Simulation summary

Eliashberg theory (on r2SCAN's linear response, with PBEsol's spin-orbit correction) run on TiTa6Mo5 in Cmmm finished: ξ_clean = 209.2 nm, electron–phonon coupling constant times mean square phonon energy (r2SCAN, including any spin–orbit correction) = 210 meV², logarithmic average phonon frequency ω_log in r2SCAN, including any spin-orbit correction = 16.3 meV